Simulation summary

compound, symmetry, system, theory, result
ZnAlAsSe, "R3m, #160", conduction electrons, HSE06 with spin–orbit coupling, maximum PF/τ at room temperature 6.2 ×10¹⁰ W/(m K² s); maximum PF/τ at 600 K 23 ×10¹⁰ W/(m K² s); maximum PF/τ at 900 K 50 ×10¹⁰ W/(m K² s)
Ti2Ni2SnSb, "I-42d, #122", -, r2SCAN, average on-site force constant of Ti 133 N/m; average on-site force constant of Ni 139 N/m; average on-site force constant of Sn 178 N/m; average on-site force constant of Sb 185 N/m